r²SCAN+D3(BJ) gives Ti4AgCu3Al4 (Amm2, #38) a N(E) within ~0.4 eV of E_F of 0.509 states/eV per atom, a spin polarisation in the vicinity of the Fermi level of -1.79 % and a max. atomic spin moment m_s of 1.192 μB.

WC predicts that W-site Nb in TiV4W (F-43m, #216) (1-in-4 replacement) has a N(E) within ~0.4 eV of E_F of 1.426 states/eV per atom.

HSE12s predicts that Y-site Hf in α-YC2 (1-in-8 replacement) has a N(E) within ~0.4 eV of E_F of 0.220 states/eV per atom.

DFT-r2SCAN predicts that K substituting for Nb in Nb3S4 (P63/m) (1 in 12) has a N(E) within ~0.4 eV of E_F of 0.383 states/eV per atom.

DFT-r2SCAN gives Pt-site Ir (site 2 of 3) in Fe2Pt5Ni3 (P4/mmm, #123) (20% Ir substitution) a N(E) within ~0.4 eV of E_F of 0.891 states/eV per atom, a spin polarisation in the vicinity of the Fermi level of -45.40 %, a total spin magnetic moment of the cell of 11.57 μB and a max. atomic spin moment m_s of 3.309 μB.

optB86b-vdW gives Ca3Ni4Si4 (I-43m) a N(E) within ~0.4 eV of E_F of 0.538 states/eV per atom.

DFT-PBEsol gives ZrSc2Sn (P4/mmm, #123) a N(E) within ~0.4 eV of E_F of 1.297 states/eV per atom, a shear modulus (VRH average) of 39.59 GPa, a VRH-averaged elastic modulus E of 102.5 GPa, a mixing enthalpy with respect to Pm-3m Sc3Sn and Pm-3m Zr3Sn of 7.234 meV/atom, a Poisson's ratio from the Hill-averaged bulk and shear moduli of 0.295 and a polycrystalline longitudinal elastic wave velocity v_l of 4.861 km s⁻¹.

r²SCAN-L predicts that La3Sn4Bi (I4/mcm, #140) has a N(E) within ~0.4 eV of E_F of 0.566 states/eV per atom.

AM05 predicts that Pd3Sn (I4/mmm, #139) has a N(E) within ~0.4 eV of E_F of 0.408 states/eV per atom.

DFT-r2SCAN predicts that Cd substituting for In in Hf4ZnInC2 (P-6m2) (1 in 4) has a N(E) within ~0.4 eV of E_F of 0.465 states/eV per atom.

HSE03 gives a neutral H interstitial in Ba2YAg3Bi4 (P-4m2) (30-atom cell) a N(E) within ~0.4 eV of E_F of 0.275 states/eV per atom.

DFT-PBEsol gives a neutral vacant Zr site in Zr4Co7Ge6 (Im-3m, #229) (cell size N_atoms = 34) a N(E) within ~0.4 eV of E_F of 0.585 states/eV per atom.

DFT-r2SCAN gives a neutral Zn vacancy in RuZnSn4 (I4/mcm) (24-atom cell) (remark: doubtful) a N(E) within ~0.4 eV of E_F of 0.231 states/eV per atom.

DFT-r2SCAN predicts that Sb substituting for As (8-fold site) in WAs2 (C2/m) (1 in 24) has a N(E) within ~0.4 eV of E_F of 0.379 states/eV per atom.

DFT-PBEsol predicts that Zr-site Mo in Zr2V3Al (R-3m, #166) (25% Mo substitution) has a N(E) within ~0.4 eV of E_F of 1.289 states/eV per atom.

DFT-PBEsol gives La2Ir4GeAs3 (P-4m2) a N(E) within ~0.4 eV of E_F of 0.526 states/eV per atom.

DFT-r2SCAN predicts that a neutral interstitial B atom in Hf3ZrIn3 (P6_3/m, #176) (cell size N_atoms = 28) has a N(E) within ~0.4 eV of E_F of 0.625 states/eV per atom.

MS-PBEl gives a neutral Au-on-Ga antisite defect (site 1 of 3) in Ni4AuGa3 (P4/mmm, #123) (cell size N_atoms = 32) a N(E) within ~0.4 eV of E_F of 0.481 states/eV per atom.

DFT-PBEsol gives SnSi6C2Ge5 (P1) a N(E) within ~0.4 eV of E_F of 0.111 states/eV per atom.

HSE03 gives La4Bi3Te (I4/mmm, #139) a N(E) within ~0.4 eV of E_F of 0.281 states/eV per atom.

SOGGA predicts that Ti8C5 (R-3m) has a N(E) within ~0.4 eV of E_F of 0.507 states/eV per atom.

DFT-PBEsol gives N-site C in Ti6N (P-31m, #162) (1-in-4 replacement) a N(E) within ~0.4 eV of E_F of 0.984 states/eV per atom.

TM gives a neutral Pt vacancy (site 2 of 2) in Ta5RhPt4 (P4/mmm) (40-atom cell) a N(E) within ~0.4 eV of E_F of 0.675 states/eV per atom.

HSE03 gives In3GaP2Sb2 (Pm) a N(E) within ~0.4 eV of E_F of 0.064 states/eV per atom.